First-principles data

## cubic MnRhCoGa in F-43m, vanadium-for-manganese substitution, 1 in 8
PBEsol results
density of states within about 0.4 eV of the Fermi level: 0.502 states/eV per atom
spin polarisation near the Fermi level: 61.28 %
net spin moment of the cell: 30.36 μB
largest spin moment on one atom: 3.166 μB

## tetragonal calcium molybdate (CaMoO4) in I4_1/amd
r2SCAN results
formation energy: -2.71 eV/atom
experiment: CaMoO4 (I41/a): formation enthalpy -369.5 kcal/mol (298 K)

## tetragonal ZrTi3Fe4 in P4/mmm, neutral interstitial hydrogen (H(i)), 32-atom cell, from the pure elements
PET-OMat-S (machine-learned potential) results
formation energy: -0.17 eV

## monoclinic B8PAs6Sb in Cm, neutral boron monovacancy (V(B)) (site 4 of 8), 32-atom cell
GFN1-xTB (tight binding) results
calculated gap between filled and empty levels: 0.000 eV

## tetragonal Zr4AgZn in P4/mmm, neutral antisite zinc on the zirconium sublattice (Zn(Zr)) (13-fold site), 24-atom cell
r²SCAN+D3(BJ)-ATM+SOC results
density of states within about 0.4 eV of the Fermi level: 0.686 states/eV per atom

## tetragonal K2Na2SSe in P4mm, neutral potassium monovacancy (V(K)) (13-fold site), 24-atom cell
r2SCAN results
mean outward shift of the defect site's first shell of neighbours: -0.046 Å
largest shift of a host atom: 0.184 Å

## monoclinic In3Al2As5 in C2/m, neutral indium monovacancy (V(In)) (site 2 of 2), 30-atom cell
PBEsol results
density of states within about 0.4 eV of the Fermi level: 0.496 states/eV per atom

## zeta-Cu10Sn3 in P6_3/m, silver-for-copper substitution (Ag(Cu)) (site 1 of 4), 1 in 20
PBEsol results
substitution energy: 0.08 eV

## Sn2Si4C3Ge3 in P1, neutral Si-on-Sn antisite (next to 1 C), 24-atom cell
MS0 results
density of states within about 0.4 eV of the Fermi level: 0.128 states/eV per atom

## trigonal Mg7In2 in P-31m, (11-20) facet, 11.0 Å film
PBEsol+D3(BJ) results
remark: doubtful
density of states within about 0.2 eV of the Fermi level: 0.442 states/eV per atom

## Ba2SrCl6 in Immm, (100) surface, 10.1 Å film
PBEsol results
ionization potential: 6.22 eV

## tetragonal Pt2CuGa in I4/mmm, (100) facet, 9.9 Å film
LDA results
calculated band gap: 0.00 eV